Simulation summary

crystal	space group	system	functional	remark	result
bare amorphous InGaZnO4	-	surface Zn atom (bonded to 3 O, and to O of the adsorbate; 0.7 Å below the adsorbate-free surface's top heavy atom; one of 3 alike) beside reacted Si(OEt)4 (split into C6H15O3Si (on O and Zn) and C2H5O (on Zn)), coverage 0.86 per nm²	r2SCAN ΔSCF on r2SCAN+rVV10 geometries	its lab check passed, but had no case like this; one small patch, and a learned potential made the glass; other products may be lower	core-level Zn 2p3/2 binding-energy shift (relative to the substrate's own line) 0.45 eV; initial-state part of the Zn 2p3/2 shift (relative to the substrate's own line) 0.11 eV; final-state (screening) part of the Zn 2p3/2 shift (relative to the substrate's own line) 0.34 eV
4H-SiC	P63mc	Al on Si's site next to a vacancy of C, 4H polytype, charge 0, spin 1/2, on the hexagonal site of C and the quasi-cubic site of Si, about Cs symmetry, nucleus: Si with 4 C at 1.88 Å, 3.01 Å from the atom with the most spin	r2SCAN on HSE06 geometries	the isotropic part lacks core polarization	isotropic ²⁹Si hyperfine coupling a -29.3 MHz; axial ²⁹Si hyperfine coupling b (A∥ = a + 2b) -2.78 MHz
CaGeO₃ crystallized as a defect pyrochlore	-	stress-free, space group Fd-3m	HSE06 on r2SCAN+rVV10 geometries	not checked against measurements; the defect-pyrochlore cell's phonons weren't tested	computed band gap 1.44 eV
CH₃NCH₂* ⟶ CH₂NCH₂* + H* at the Si-terminated (011) facet of PtSi (lattice constants b < a < c)	-	-	r2SCAN+rVV10//rev-vdW-DF2	the same calculation in rev-vdW-DF2 missed its lab check; the barrier may be too low, as DFT didn't follow the whole path	activation barrier from the adsorbed reactant 1.26 eV; energy of the transition state relative to the gas-phase reactant -1.03 eV